Simulation summary

* hydrogen disulfide (H2S2) (P2_1): r²SCAN+D4 lattice energy (E_latt) 47.6 kJ mol⁻¹